According to DFT (r2SCAN), Sc5 Si1 Te4 [I4/m] has a formation energy from the elements of -1.26 eV per atom.

At the MACE-MPA-0 (machine-learned potential) level, Co1 Mn1 Ni3 [I4mm] shows a formation energy from the elements of 0.04 eV per atom.

At the PET-MAD-S 1.6 (machine-learned potential) level, Na2LaYS4 [I-4m2] shows a formation energy from the elements of -2.16 eV per atom.

At the HSE06+D3(BJ) level, Se8 Ta1 W3 [Pmm2] (remark: doubtful: it includes the strain energy of another functional's geometry) shows a formation energy from the elements of -0.68 eV per atom.

At the hybrid DFT (HSE06) level, TaTi2 [P63/mmc] shows a formation energy from the elements of 0.18 eV per atom.

At the DFT-PBEsol level, Mo3 Nb1 Ta2 [I4/mmm] (I4/mmm atomic arrangement with 67% mixed pairs) shows a formation energy from the elements of -0.17 eV per atom.

According to r2SCAN+D3(BJ), Re1 S2 Se4 Ta2 [P3m1] has a formation energy from the elements of -0.72 eV per atom.

According to DFT (LDA), Li3 Sn1 [Fm-3m] has a formation energy from the elements of -0.45 eV per atom.

According to DFT-PBEsol, BaCaMnO4 [Fmm2] (remark: doubtful: it relaxed to a cell whose proportions differ from the given one's by over 8%) has a formation energy from the elements of -2.51 eV per atom.

At the DFT-PBEsol level, Cd1 Ni2 Sc1 [Fm-3m] shows a formation energy from the elements of -0.31 eV per atom.

At the SevenNet-l3i5 (machine-learned potential) level, PtB (platinum monoboride) [R-3m] (remark: doubtful: it includes the strain energy of another functional's geometry) shows a formation energy from the elements of -0.18 eV per atom.

According to DFT-PBEsol, Cd3 Hg2 Se6 Sn1 [C2] has a formation energy from the elements of -0.37 eV per atom.

According to revTPSS, Bi1 K1 O6 Ti2 [R3] (remark: doubtful: it includes the strain energy of another functional's geometry) has a formation energy from the elements of -2.41 eV per atom.

According to hybrid DFT (HSE06), In2 O5 Sr3 Te1 [P4/mmm] has a formation energy from the elements of -2.11 eV per atom.

According to DFT-PBEsol, Al3 Ir2 Ru4 Ti3 [P-3m1] has a formation energy from the elements of -0.89 eV per atom.

At the DFT-PBEsol level, UFeAl [P-62m] shows a formation energy from the elements of -0.16 eV per atom. Experiment gives UFeAl (P-62m) a formation enthalpy of -74.1 kJ/mol, or -0.256 eV/atom (high-temperature calorimetry).